First-principles data

Compound, Symmetry, System, Functional, net Bader charge of palladium [e], Local magnetic moment on Pd [μB], V_rel [Å^3], Minimum Pd-Si distance [angstrom], Minimum Pd-Rh distance [angstrom]
RhSi, Pnma, "added Pd atom, having taken the site of one Rh, which it pushed off", r²SCAN, -0.61, 0, 21.9, 2.34, 2.59